Computed values

Task: estimate the rev-vdW-DF2 result for the reaction MoH2Cp2* → MoH2(Cp)* + (Cp)* on Mo(321) precovered with 1.8 (Cp) per nm² (1.67 nm² cell) (remark: the barrier may be far too high, as the path may not begin at the reactant's lowest pose).
Answer: TS Mo···C distance (bond cleavage) 2.79 Å, transition-state imaginary-mode wavenumber with immobile slab atoms, sign dropped 149 cm-1, transition-state net Bader charge of the adsorbate -1.15 e and ΔZPE‡ (forward) 0.10 eV

Task: estimate the G0W0@ωB97X-D3(BJ)//ωB97X-D3(BJ) result for gaseous PMe2(tBu) (name: (tert-butyl)dimethylphosphine).
Answer: binding energy of the occupied level numbered 13 from the HOMO, degenerate sets counted once 19.1 eV

Q: What does optB88-vdW//rev-vdW-DF2 give for the reaction Co(tmeda)Cl2* → Co(CH3N(CH2)CH2CH2N(CH3)CH3)Cl2* + H* on Co/Si-terminated CoSi(100) precovered with 5.1 CH3 per nm² (1.56 nm² cell, tmeda: tetramethylethylenediamine) (remark: the same calculation in rev-vdW-DF2 missed its lab check on clean surfaces' barriers; the barrier may be too low, as DFT didn't follow the whole path; the clean surface was searched harder than the layer; it binds differently on the clean surface)?
A: The transition-state energy relative to that on the clean surface, both referenced to the gas phase is 1.95 eV.

Q: What does RPBE//rev-vdW-DF2 give for the elementary step Al(N(CH₃)₂)2(Me-amd)* → Al(N(CH₃)₂)2* + Me-amd* on the mixed Al/Ru termination of RuAl(110) (Me-amd: N,N'-dimethylacetamidinate) (remark: the reactant is unbound in this method, so this means little)?
A: The barrier height from the adsorbed reactant to the transition state is 0.04 eV.

Task: estimate the transition-state theory on r2SCAN+rVV10 with RPBE's prefactor result for a single titanium adatom at the B-type step edge, with its triangular microfacet, on cobalt (0001) (remark: this method missed its lab check on barriers; the search for paths was incomplete).
Answer: terrace hopping rate per path at 25 °C 2.9e+10 s⁻¹ and terrace hopping rate per path at 100 °C 7.2e+10 s⁻¹

Q: What does TASK give for O-site N with added H close to the a-SiO₂/a-InGaZnO₄ interface (3.0 Å into the amorphous InGaZnO4 from interface 1) (remark: one site in one model; shallow levels aren't counted; the passivant doesn't stay bonded at the defect; includes a wider rearrangement of the stack; a more oxidized form may be more stable)?
A: The equilibrium trap charge state with EF at Ev of a-InGaZnO₄ is 6 e and the charge state of lowest formation energy at the conduction band minimum of amorphous InGaZnO₄ is 0.00 e.

Q: What does r2SCAN+rVV10 give for the reaction B(C2H5)3(g) → B(C2H5)2* + C2H5* (dissociative adsorption; B(C2H5)2 goes to the N atom and C2H5 to the Ga atom) at two bonded surface atoms (bare Ga and bare N) on clean GaN(112̄0) surface (1.14 nm² cell) (remark: not checked against measurements)?
A: The reactant Ead (negative for exothermic adsorption) is -1.84 eV and the reaction energy relative to the separated reactants is -2.48 eV.

Task: estimate the r2SCAN result for Si-site P adjacent to Zr-site La in zircon (ZrSiO₄) (charge 0) (remark: such values missed their lab check).
Answer: average change in oxygen 1s binding energy from its perfect-crystal value for 2 atoms 1.4 Å from the defect center (initial-state approximation) 0.60 eV, O 1s EB(defective) − EB(pristine) in the initial-state picture for an atom 2.5 Å from the defect centre -0.49 eV, O 1s EB(defective) − EB(pristine) in the initial-state picture for an atom 2.6 Å from the defect centre -0.49 eV, average change in oxygen 1s binding energy from its perfect-crystal value for 2 atoms 2.8 Å from the defect center (initial-state approximation) 0.85 eV, average change in oxygen 1s binding energy from its perfect-crystal value for 2 atoms 3.0 Å from the defect center (initial-state approximation) -0.40 eV and average change in oxygen 1s binding energy from its perfect-crystal value for 2 atoms 3.8 Å from the defect center (initial-state approximation) -0.36 eV

Q: What does r2SCAN give for wurtzite-structure GaN containing 4.17 at.% beryllium and 4.17 at.% germanium relative to total cations (stress-free, one quasi-random Ga44Be2Ge2N48 cell, uniform polarization reversal through the layered hexagonal structure) (remark: the same calculation in r2SCAN+rVV10 missed its lab check; real films switch at far lower fields)?
A: The theoretical intrinsic coercivity from the steepest slope of the polarization-reversal path, forward is 37.5 MV/cm and the Ec (intrinsic, max. path slope, backward) is 37.0 MV/cm.

Task: estimate the HSE06 result for Al_W–V_Se complex in free-standing monolayer 2H-WSe₂ (remark: a charge is only barely stable).
Answer: upper end of the range of stable charges 1 e and lowest stable charge state -1 e

Q: What does HSE06 give for a F interstitial defect adjacent to Hf-site Nb in monoclinic HfO₂ (charge -2, spin 1, about C1 symmetry, nucleus: Hf with 7 O at 2.03 to 2.35 Å and 1 F at 2.27 Å, 3.38 Å from the atom with the most spin)?
A: The spin density integrated over the atom's Voronoi cell is 0.005 electrons and the integrated d spin density inside the atomic PAW sphere is 0.005 electrons.

Task: estimate the r2SCAN result for a substitutional Pt impurity in Re (P6₃/mmc) (remark: not checked against measurements).
Answer: dissolution energy of Pt, referenced to bulk Pt -0.76 eV